Simulation summary

Formula; Symmetry; System; Functional; Remark; Result
chalcopyrite CuInS2; I-42d; Te substituting for In, 1 in 8; PBEsol; doubtful; "cell spin magnetic moment 0.243 μ_B; largest single-site spin moment (m_max) 0.051 μ_B"
Mo₂Ru₃Ni; P6̄m2; W atom occupying a Mo lattice site, dopant: W, 12.5%; OFR2; doubtful; cell spin magnetic moment 1.951 μ_B
CuIn₅S₄Se₄; P4̄2m; neutral antisite Se on the In sublattice (next to 4 Se), calculated in a cell of 28 atoms; PBEsol; doubtful; "cell spin magnetic moment 0.333 μ_B; largest single-site spin moment (m_max) 0.078 μ_B"
Ra₂ZrSnO₆; Fm3̄m; neutral antisite Ra on the Zr sublattice, calculated in a cell of 40 atoms; mBEEF; -; "cell spin magnetic moment 2 μ_B; largest single-site spin moment (m_max) 0.346 μ_B"
ordered Mg₀.₅Cd₀.₅S₀.₅Se₀.₅; Pmc2₁; P atom occupying a S lattice site, 1 of 8 replaced; BLYP+D3(BJ); -; "cell spin magnetic moment 1 μ_B; largest single-site spin moment (m_max) 0.537 μ_B"
LaAgCdP₂; P3m1; Co atom occupying an Ag lattice site, 1 of 9 replaced; r2SCAN; -; "cell spin magnetic moment 2 μ_B; largest single-site spin moment (m_max) 1.881 μ_B"
La₃ScO₆; Amm2; Cl atom occupying an O lattice site (next to 2 Sc), 1 of 18 replaced; PBEsol; -; "cell spin magnetic moment 1 μ_B; largest single-site spin moment (m_max) 0.089 μ_B"
YLuF₆; Fm3̄m; neutral F-site vacancy, calculated in a cell of 32 atoms; PBEsol; -; "cell spin magnetic moment 1 μ_B; largest single-site spin moment (m_max) 0.078 μ_B"
CaPS₃; P2₁/c; C atom occupying a P lattice site, 1 of 8 replaced; r2SCAN; -; "cell spin magnetic moment 1 μ_B; largest single-site spin moment (m_max) 0.220 μ_B"
SrGd₂O₄; Fd3̄m; neutral Gd-site vacancy, calculated in a cell of 28 atoms; r2SCAN; -; "cell spin magnetic moment 46 μ_B; largest single-site spin moment (m_max) 6.912 μ_B"
La₃NiInS₇; P6₃; -; HSE06; -; "cell spin magnetic moment 4 μ_B; largest single-site spin moment (m_max) 1.556 μ_B"
CsAlTe₂; C2; As atom occupying a Te lattice site (4-fold site), 1 of 16 replaced; LDA; -; "cell spin magnetic moment 1 μ_B; largest single-site spin moment (m_max) 0.592 μ_B"
ordered Hf₂.₅Zr₀.₅N₂O₃; Cm; F atom occupying an O lattice site (site 2 of 6), dopant: F, 8.33%; DSH; doubtful; "cell spin magnetic moment 0.000 μ_B; largest single-site spin moment (m_max) 0.000 μ_B"
La₂Y₃LuO₉; P3m1; neutral Y-site vacancy (site 3 of 3), calculated in a cell of 45 atoms; PBEsol; -; "cell spin magnetic moment 3 μ_B; largest single-site spin moment (m_max) 0.213 μ_B"
Cs₄Cu₂SbBi; Amm2; neutral Cs-site vacancy (16-fold site), calculated in a cell of 32 atoms; r2SCAN; -; "cell spin magnetic moment 1 μ_B; largest single-site spin moment (m_max) 0.049 μ_B"
ordered AlAs₀.₅Sb₀.₅; P3m1; neutral As-site vacancy (site 1 of 2), calculated in a cell of 32 atoms; r2SCAN; doubtful: the moment doesn't fit the electron count, so bands are partly filled on this k-mesh; "cell spin magnetic moment 0.778 μ_B; largest single-site spin moment (m_max) 0.083 μ_B"
CrAsSe; Pca2₁; neutral Cr-site vacancy, calculated in a cell of 24 atoms; r2SCAN; -; "cell spin magnetic moment 18 μ_B; largest single-site spin moment (m_max) 3.084 μ_B"
BiCrF₆; R3̄; neutral Cr-site vacancy, calculated in a cell of 32 atoms; r2SCAN; -; "cell spin magnetic moment 6 μ_B; largest single-site spin moment (m_max) 2.505 μ_B"
ordered Ga₀.₈₇₅Al₀.₁₂₅N; P3m1; Mg atom occupying a Ga lattice site (site 2 of 7), dopant: Mg, 14.3%; PBEsol; doubtful: the moment doesn't fit the electron count, so bands are partly filled on this k-mesh; "cell spin magnetic moment 0.760 μ_B; largest single-site spin moment (m_max) 0.579 μ_B"
TlGaF₆; R3̄; Hg atom occupying a Tl lattice site, 1 of 4 replaced; PBEsol; -; "cell spin magnetic moment 1 μ_B; largest single-site spin moment (m_max) 0.293 μ_B"
Bi₄Se₃O₄; Amm2; Sn atom occupying a Bi lattice site (site 1 of 3), dopant: Sn, 8.33%; HSE06; doubtful; "cell spin magnetic moment 0.000 μ_B; largest single-site spin moment (m_max) 0.000 μ_B"
LiNbTe₂; P6₃/mmc; neutral antisite Nb on the Te sublattice, calculated in a cell of 32 atoms; LDA; doubtful: the moment doesn't fit the electron count, so bands are partly filled on this k-mesh; "cell spin magnetic moment 0.790 μ_B; largest single-site spin moment (m_max) 0.325 μ_B"
W3MoSeTe7; P3m1; neutral W vacancy (site 2 of 3), 36-atom cell; DSH; doubtful: the moment doesn't fit the electron count, so bands are partly filled on this k-mesh; "cell spin magnetic moment 2.5 μ_B; largest single-site spin moment (m_max) 0.270 μ_B"
MoSTe; P3m1; neutral antisite Mo on the Te sublattice (site 1 of 3), calculated in a cell of 36 atoms; r2SCAN+rVV10; doubtful; "cell spin magnetic moment 2 μ_B; largest single-site spin moment (m_max) 1.102 μ_B"
ordered Mg₀.₅Cd₀.₁₂₅Zn₀.₃₇₅O; P3m1; Fe atom occupying a Zn lattice site (site 2 of 3), 1 of 12 replaced; PBEsol; doubtful: the moment doesn't fit the electron count, so bands are partly filled on this k-mesh; "cell spin magnetic moment 4.288 μ_B; largest single-site spin moment (m_max) 3.468 μ_B"
BaSn₂O₃; C2/c; As atom occupying an O lattice site (site 2 of 2), 1 of 18 replaced; r2SCAN+D3(BJ); -; "cell spin magnetic moment 1 μ_B; largest single-site spin moment (m_max) 0.231 μ_B"
VPt₃SSe₇; Pm; neutral antisite Se on the Pt sublattice (site 3 of 3), calculated in a cell of 24 atoms; HSE06+D3(BJ); -; "cell spin magnetic moment 3.625 μ_B; largest single-site spin moment (m_max) 1.810 μ_B"
In₂MnZr₂S₆; C2/m; neutral Cu at an interstitial site, calculated in a cell of 33 atoms; r2SCAN+rVV10; not the ground state; "cell spin magnetic moment 14.05 μ_B; largest single-site spin moment (m_max) 4.406 μ_B"
Sr₃GeO₅; P4̄3m; Bi atom occupying a Ge lattice site, 1 of 4 replaced; LDA; -; "cell spin magnetic moment 0.999 μ_B; largest single-site spin moment (m_max) 0.150 μ_B"
AgCuCdSiS₄; I4̄; Sb atom occupying a Cd lattice site, 1 of 4 replaced; r2SCAN+rVV10; doubtful; "cell spin magnetic moment 0.111 μ_B; largest single-site spin moment (m_max) 0.030 μ_B"
SbSBr; Pnma; neutral antisite S on the Sb sublattice, calculated in a cell of 24 atoms; MVS; -; "cell spin magnetic moment 1 μ_B; largest single-site spin moment (m_max) 0.279 μ_B"
CsFeF₄; P4/nmm; Ba atom occupying a Cs lattice site (site 2 of 2), 1 of 4 replaced; PBEsol; not the ground state; "cell spin magnetic moment 19 μ_B; largest single-site spin moment (m_max) 4.063 μ_B"